Calculated properties

1. monoclinic HfO2, N_i-H_i complex, charge -1, spin 1/2, about C1 symmetry, nucleus: Hf with 7 O at 2.05 to 2.36 Å and 1 N at 2.32 Å, 2.32 Å from the atom with the most spin: r2SCAN on HSE06 geometries (remark: this charge is never the stable one; the isotropic part lacks core polarization) A_iso(¹⁷⁷Hf) 34.8 MHz, dipolar ¹⁷⁷Hf hyperfine coupling constant T (A∥ = a_iso + 2T) 4.53 MHz
2. HfZrO4 (Pc), Cu on Hf's site, polar orthorhombic phase, Hf and Zr in alternate (001) planes, charge 0, spin 3/2, about C1 symmetry, nucleus: Hf with 7 O at 2.01 to 2.36 Å, 4.01 Å from the atom with the most spin: r2SCAN on HSE06 geometries (remark: hardly checked against measurements for such a metal; a lower, rearranged state exists; the isotropic part lacks core polarization) A_iso(¹⁷⁷Hf) -4.17 MHz, dipolar ¹⁷⁷Hf hyperfine coupling constant T (A∥ = a_iso + 2T) 0.07 MHz
3. zircon-type HfSiO4, V_O-N_O complex, charge 0, spin 1/2, about Cs symmetry, nucleus: Hf with 1 N at 2.11 Å and 7 O at 2.12 to 2.33 Å, 3.54 Å from the atom with the most spin: HSE (remark: this charge is never the stable one; the isotropic part lacks core polarization) A_iso(¹⁷⁷Hf) 64.3 MHz, dipolar ¹⁷⁷Hf hyperfine coupling constant T (A∥ = a_iso + 2T) 3.75 MHz